DFT results

When the initial uptake of tricarbonyl(2,3-dimethylbutadiene)ruthenium with no inhibitor on Si0.5Ge0.5(100)-(2×1), with one H on each dimer atom versus methylated amorphous SiO2 (a model of SiOCH), with 2.8 Si-CH3 and 1.4 OH per nm² (precursor at 10 Pa) is calculated with transition-state theory on optB88-vdW//r²SCAN+rVV10 (no better than guessing on published processes) (remark: r2SCAN+rVV10 missed its lab check on sticking probabilities; first steps on ideal surfaces, not a film's selectivity; one patch of a glass that a learned potential made; the slab may have a lower form; this approach missed its lab check on selectivity; uptake on H-terminated SiGe may be too low; uptake on SiOCH may be too low), the log10 of the H/SiGe-to-SiOCH uptake rate ratio at 150 °C is -2.6.